DFT results

At the PBE level, Sc4SnS3 [P-6m2] shows a net magnetization of 0.00 Bohr magnetons per atom. According to PBE, KClO4 [Fmm2] has a net magnetization of 0.00 Bohr magnetons per atom. According to LDA, BiHgS2Cl [C2/m] has a net magnetization of 0.00 Bohr magnetons per atom. At the r2SCAN level, CsIn5S8 [C2/m] shows a net magnetization of 0.00 Bohr magnetons per atom. At the HSE06 level, Be2BrCl3 [Pmn21] shows a net magnetization of 0.00 Bohr magnetons per atom. According to r²SCAN+rVV10, Ag2PdBr6 [C2/m] has a net magnetization of 0.00 Bohr magnetons per atom. At the r²SCAN+rVV10 level, Fe3Br2Cl4 [P31m] shows a net magnetization of 0.00 Bohr magnetons per atom. At the r2SCAN level, YPd2Ga [Pnma] shows a net magnetization of 0.00 Bohr magnetons per atom. At the r²SCANh level, otavite (CdCO3) shows a net magnetization of 0.00 Bohr magnetons per atom. According to PBE, LiMoF4 [P2/c] has a net magnetization of 0.00 Bohr magnetons per atom. At the r2SCAN level, Ba3Cr3N8 [Cmm2] shows a net magnetization of 0.00 Bohr magnetons per atom. According to r²SCAN+rVV10, Na4Ra2SnAs4 [P6_3cm] has a net magnetization of 0.00 Bohr magnetons per atom.